Crystal & System & Theory & Remark & Result \\
\hline
wurtzite Zn0.67Mg0.33O with Ge on 4.17% of the cation sites and compensating vacancies on 4.17% of the cation sites & stress-free, one quasi-random Zn28Mg16Ge2O48 cell, uniform polarization reversal through the layered hexagonal structure & LDA & not checked against measurements & activation barrier for ferroelectric switching 24.4 meV per formula unit; ΔE(reversed − initial), same dopant site occupancy -2.6 meV per formula unit; switched charge density along c divided by two (Ps) 81.2 μC/cm² \\
wurtzite Al0.75Sc0.25N with 2.08% Zn and 2.08% Hf on the cation sublattice & stress-free, one quasi-random Al34Sc12HfZnN48 cell, uniform polarization reversal through the layered hexagonal structure & HSE06 on r2SCAN+rVV10 geometries & not checked against measurements & activation barrier for ferroelectric switching 111.5 meV per formula unit \\